First-principles data

Formula & Symmetry & System & Theory & Remark & Result \\
\hline
WGeSi & I4mm, No. 107 & (110) surface plane, 11.6 Å thick layer & RPBE & - & density of states within about 0.2 eV of the Fermi level 0.608 states/eV per atom \\
ordered Ta$_{0.75}$Nb$_{0.25}$ & Cmmm, No. 65 & (010) surface plane, 4.7 Å thick layer & GGA-PBEsol & - & density of states within about 0.2 eV of the Fermi level 1.354 states/eV per atom \\
ordered W$_{0.4}$Mo$_{0.6}$ & C2/m, No. 12 & (100) surface plane, 6.5 Å thick layer & WC & - & density of states within about 0.2 eV of the Fermi level 1.089 states/eV per atom \\
NiPdGeSi & - & (100)-oriented slab, about 8 Å thick, orientation given in the ordered crystal's axes, with tantalum in place of the outermost germanium & r2SCAN meta-GGA & - & density of states within about 0.2 eV of the Fermi level 0.495 states/eV per atom \\
CoCu2 & C2/m & (110) surface, 7.1 Å film & GGA-PBEsol & - & density of states within about 0.2 eV of the Fermi level 0.945 states/eV per atom; spin polarisation near the Fermi level -66.90 %; largest spin moment on one atom 1.842 μB \\
InNi$_{2}$La$_{2}$ & P4/mbm, No. 127 & (100) surface plane, 3.8 Å thick layer & GGA-PBEsol & - & density of states within about 0.2 eV of the Fermi level 0.768 states/eV per atom \\
Sn$_{2}$AuPd$_{2}$ & P3m1, No. 156 & (11$\bar{2}$0) surface plane, 8.9 Å thick layer & GGA-PBEsol & - & density of states within about 0.2 eV of the Fermi level 0.455 states/eV per atom \\
Ag & Fm-3m & (001) surface, 8.0 Å film & GGA-PBE & - & density of states within about 0.2 eV of the Fermi level 0.262 states/eV per atom \\
Cu$_{2}$SrSb$_{2}$ & P4/nmm, No. 129 & (100) surface plane, 9.0 Å thick layer & PBEsol+D3(BJ) & - & density of states within about 0.2 eV of the Fermi level 0.429 states/eV per atom \\
MnNi & R$\bar{3}$m, No. 166 & (10$\bar{1}$0) surface plane, 4.9 Å thick layer & GGA-PBE & doubtful & density of states within about 0.2 eV of the Fermi level 1.876 states/eV per atom \\
Mo & Im$\bar{3}$m, No. 229 & (311) surface plane, 3.8 Å thick layer & GGA-PBEsol & - & density of states within about 0.2 eV of the Fermi level 1.025 states/eV per atom \\
rutile VO$_{2}$ & - & (001) surface plane, 5.7 Å thick layer & GGA-PBE & - & density of states within about 0.2 eV of the Fermi level 0.494 states/eV per atom; spin polarisation near the Fermi level 99.20 %; largest spin moment on one atom 1.122 μB \\